Calculated properties

At the HSE06 ΔSCF on r²SCAN+rVV10 geometries level, a surface Zn atom (bonded to 3 O, and to N of the adsorbate; 1.2 Å below the adsorbate-free surface's top heavy atom) beside intact adsorbed NH3 on hydroxylated w-ZnO(0001) with a bridging OH coverage of 5.6 nm⁻² (adsorbed at a surface density of 0.92 × 10¹⁴ per cm²) (remark: the slab has an unscreened polarization field; the slab's own field lowers the top's lines by roughly 0.2 eV against the substrate's; its calibration, in a metal, may not carry over; a bond of the surface opens) shows a Zn 2p3/2 binding energy (referenced to the vacuum level of the adsorbate-free surface, calibrated to one measured line) of 1024.56 eV.